amorphous SiO2 with 4.1 OH per nm², bis(ethylcyclopentadienyl)ruthenium adsorbed on a full inhibitor layer of 1,2,4-triazole (bound by triazole + OH* → C2H2N3* + H2O; 3.4 per nm²), 1.45 nm² cell by transition-state theory on r2SCAN+rVV10 (remark: not checked against measurements; one patch of a glass that a learned potential made; the slab has a lower form; with estimated vibrations) -> Arrhenius parameter E$_{a}$ of molecular desorption at 250 °C 0.68 eV, log10 of the pre-exponential for desorption of the adsorbed molecule without reaction, in s⁻¹, at 250 °C 18.2, log10 k$_{des}$ (k$_{des}$ in s⁻¹) for desorption of the intact molecule at 150 °C 10.1, log10 k$_{des}$ (k$_{des}$ in s⁻¹) for desorption of the intact molecule at 250 °C 11.7, log10 k$_{des}$ (k$_{des}$ in s⁻¹) for desorption of the intact molecule at 350 °C 12.7
amorphous Si$_{3}$N$_{4}$ surface with 4.3 NH$_{2}$ nm⁻² and 4.3 NH nm⁻², dicarbonyl(cyclopentadienyl)(ethyl)ruthenium adsorbed on a full inhibitor layer of acetic acid (bound by AcOH + NH2* → C2H3O2* + NH3; 4.3 per nm²), 1.16 nm² cell by transition-state theory on rev-vdW-DF2//r2SCAN+rVV10 (remark: not checked against measurements; one patch of a glass that a learned potential made; the slab has a lower form; with estimated vibrations) -> Arrhenius parameter E$_{a}$ of molecular desorption at 250 °C 0.61 eV, log10 k$_{des}$ (k$_{des}$ in s⁻¹) for desorption of the intact molecule at 150 °C 10.6, log10 k$_{des}$ (k$_{des}$ in s⁻¹) for desorption of the intact molecule at 250 °C 12.0, log10 k$_{des}$ (k$_{des}$ in s⁻¹) for desorption of the intact molecule at 350 °C 13.0
a-HfO$_{2}$ with a surface OH coverage of 6.7 per nm², tetrakis(ethylmethylamido)hafnium adsorbed on a full inhibitor layer of bis(dimethylamino)dimethylsilane (bound by SiMe2(NMe2)2 + H* → SiC4H12N* + C2H7N; 1.7 per nm²), less one molecule per cell,, 1.19 nm² cell by transition-state theory on HSE06-D3(BJ)//r2SCAN+rVV10 (remark: not checked against measurements; crowded by its periodic images; one patch of a glass that a learned potential made; with estimated vibrations) -> Arrhenius parameter E$_{a}$ of molecular desorption at 250 °C 1.63 eV, log10 k$_{des}$ (k$_{des}$ in s⁻¹) for desorption of the intact molecule at 150 °C 1.0, log10 k$_{des}$ (k$_{des}$ in s⁻¹) for desorption of the intact molecule at 250 °C 4.7, log10 k$_{des}$ (k$_{des}$ in s⁻¹) for desorption of the intact molecule at 350 °C 7.2
bare Ru(0001), bis(ethylcyclopentadienyl)ruthenium adsorbed on a full inhibitor layer of 1,2-ethanedithiol (bound by ethanedithiol → C2H5S2* + ½ H2; 3.2 per nm²), 1.57 nm² cell by transition-state theory on optB88-vdW//r2SCAN+rVV10 (remark: not checked against measurements; with estimated vibrations) -> Arrhenius parameter E$_{a}$ of molecular desorption at 250 °C 0.78 eV, log10 k$_{des}$ (k$_{des}$ in s⁻¹) for desorption of the intact molecule at 150 °C 8.9, log10 k$_{des}$ (k$_{des}$ in s⁻¹) for desorption of the intact molecule at 250 °C 10.7, log10 k$_{des}$ (k$_{des}$ in s⁻¹) for desorption of the intact molecule at 350 °C 11.9
clean molybdenum (110) surface, bis(acetylacetonato)dioxomolybdenum adsorbed on a full inhibitor layer of aniline (bound by aniline → C6H6N* + ½ H2; 2.6 per nm²), 1.54 nm² cell by transition-state theory on rev-vdW-DF2//r2SCAN+rVV10 (remark: not checked against measurements; with estimated vibrations) -> Arrhenius parameter E$_{a}$ of molecular desorption at 250 °C 0.91 eV, log10 k$_{des}$ (k$_{des}$ in s⁻¹) for desorption of the intact molecule at 150 °C 7.7, log10 k$_{des}$ (k$_{des}$ in s⁻¹) for desorption of the intact molecule at 250 °C 9.8, log10 k$_{des}$ (k$_{des}$ in s⁻¹) for desorption of the intact molecule at 350 °C 11.2
bare Cu(111), 2,2,6,6-tetramethyl-3,5-heptanedione (enol) adsorbed, 1.48 nm² cell by transition-state theory on r2SCAN+rVV10 -> Arrhenius parameter E$_{a}$ of molecular desorption at 250 °C 0.95 eV, log10 of the pre-exponential for desorption of the adsorbed molecule without reaction, in s⁻¹, at 250 °C 17.1, log10 k$_{des}$ (k$_{des}$ in s⁻¹) for desorption of the intact molecule at 150 °C 5.8, log10 k$_{des}$ (k$_{des}$ in s⁻¹) for desorption of the intact molecule at 250 °C 8.0, log10 k$_{des}$ (k$_{des}$ in s⁻¹) for desorption of the intact molecule at 350 °C 9.5, log10 k$_{des}$ (k$_{des}$ in s⁻¹) for desorption of the intact molecule at 450 °C 10.5
amorphous Al2O3 with 7.2 OH per nm², PCl3 adsorbed, 1.11 nm² cell by transition-state theory on HSE06-D3(BJ)//r2SCAN+rVV10 (remark: not checked against measurements; includes a surface proton's move; one patch of a glass that a learned potential made; the slab has a lower form) -> Arrhenius parameter E$_{a}$ of molecular desorption at 250 °C 0.77 eV, log10 k$_{des}$ (k$_{des}$ in s⁻¹) for desorption of the intact molecule at 150 °C 7.8, log10 k$_{des}$ (k$_{des}$ in s⁻¹) for desorption of the intact molecule at 250 °C 9.5, log10 k$_{des}$ (k$_{des}$ in s⁻¹) for desorption of the intact molecule at 350 °C 10.7, log10 k$_{des}$ (k$_{des}$ in s⁻¹) for desorption of the intact molecule at 450 °C 11.5
amorphous Ta2O5 with 4.7 OH per nm², tetrakis(dimethylamido)hafnium adsorbed, 1.27 nm² cell by transition-state theory on HSE06-D3(BJ)//r2SCAN+rVV10 (remark: not checked against measurements; one patch of a glass that a learned potential made; the slab has a lower form) -> Arrhenius parameter E$_{a}$ of molecular desorption at 250 °C 2.03 eV, log10 k$_{des}$ (k$_{des}$ in s⁻¹) for desorption of the intact molecule at 150 °C -1.3, log10 k$_{des}$ (k$_{des}$ in s⁻¹) for desorption of the intact molecule at 250 °C 3.3, log10 k$_{des}$ (k$_{des}$ in s⁻¹) for desorption of the intact molecule at 350 °C 6.5, log10 k$_{des}$ (k$_{des}$ in s⁻¹) for desorption of the intact molecule at 450 °C 8.7
pristine (100) surface of TiN, W(CO)6 adsorbed, 1.16 nm² cell by transition-state theory on r2SCAN+rVV10 (remark: not checked against measurements) -> Arrhenius parameter E$_{a}$ of molecular desorption at 250 °C 1.66 eV, log10 of the pre-exponential for desorption of the adsorbed molecule without reaction, in s⁻¹, at 250 °C 19.4, log10 k$_{des}$ (k$_{des}$ in s⁻¹) for desorption of the intact molecule at 150 °C -0.4, log10 k$_{des}$ (k$_{des}$ in s⁻¹) for desorption of the intact molecule at 250 °C 3.4, log10 k$_{des}$ (k$_{des}$ in s⁻¹) for desorption of the intact molecule at 350 °C 6.0, log10 k$_{des}$ (k$_{des}$ in s⁻¹) for desorption of the intact molecule at 450 °C 7.8
hydroxylated monoclinic ZrO2(-111), with 4.5 bridging OH per nm², bis(ethylcyclopentadienyl)ruthenium adsorbed, 1.33 nm² cell by transition-state theory on optB88-vdW//r2SCAN+rVV10 (remark: not checked against measurements) -> Arrhenius parameter E$_{a}$ of molecular desorption at 250 °C 1.03 eV, log10 k$_{des}$ (k$_{des}$ in s⁻¹) for desorption of the intact molecule at 150 °C 5.5, log10 k$_{des}$ (k$_{des}$ in s⁻¹) for desorption of the intact molecule at 250 °C 7.9, log10 k$_{des}$ (k$_{des}$ in s⁻¹) for desorption of the intact molecule at 350 °C 9.4, log10 k$_{des}$ (k$_{des}$ in s⁻¹) for desorption of the intact molecule at 450 °C 10.6
clean tungsten (110) surface, MoF6 adsorbed on a full inhibitor layer of acetylacetone (enol) (bound by Hacac → C5H7O2* + ½ H2; 2.7 per nm²), 1.48 nm² cell by transition-state theory on optB88-vdW//r2SCAN+rVV10 (remark: not checked against measurements; each molecule is taken to wait as the bound ion; it binds more strongly between the inhibitors; the adsorbed precursor is ionized, so this holds only at about one per cell; with estimated vibrations) -> Arrhenius parameter E$_{a}$ of molecular desorption at 400 °C 1.23 eV, log10 k$_{des}$ (k$_{des}$ in s⁻¹) for desorption of the intact molecule at 250 °C 3.5, log10 k$_{des}$ (k$_{des}$ in s⁻¹) for desorption of the intact molecule at 400 °C 6.1, log10 k$_{des}$ (k$_{des}$ in s⁻¹) for desorption of the intact molecule at 550 °C 7.8
native oxide of tungsten, modeled as amorphous WO$_{3}$ with 4.1 OH per nm², MoCl5 adsorbed, 1.46 nm² cell by transition-state theory on rev-vdW-DF2//r2SCAN+rVV10 (remark: not checked against measurements; one patch of a glass that a learned potential made) -> Arrhenius parameter E$_{a}$ of molecular desorption at 250 °C 1.09 eV, log10 k$_{des}$ (k$_{des}$ in s⁻¹) for desorption of the intact molecule at 150 °C 5.1, log10 k$_{des}$ (k$_{des}$ in s⁻¹) for desorption of the intact molecule at 250 °C 7.6, log10 k$_{des}$ (k$_{des}$ in s⁻¹) for desorption of the intact molecule at 350 °C 9.3, log10 k$_{des}$ (k$_{des}$ in s⁻¹) for desorption of the intact molecule at 450 °C 10.5